Cs₃Au (C2/m)
functional: optB86b-vdW
energy of formation: -0.2 eV per atom

C36 HfZn₂
functional: r2SCAN
energy of formation: -0.3 eV per atom

CuSc₅S₈ (F4̄3m)
functional: HSE06
energy of formation: -1.9 eV per atom

Li2AcIn (Fm-3m)
functional: r²SCAN+rVV10
energy of formation: -0.3 eV per atom

Zn₂CrN₃ (Cmc2₁)
functional: r2SCAN
energy of formation: -0.3 eV per atom

Nd₂Co₂Ga (Immm)
functional: r2SCAN
energy of formation: -0.2 eV per atom

NaP₅ (Pnma)
functional: r2SCAN
energy of formation: -0.2 eV per atom

Ni₄Au₂Si₇ (P4̄m2)
functional: r2SCAN
energy of formation: -0.2 eV per atom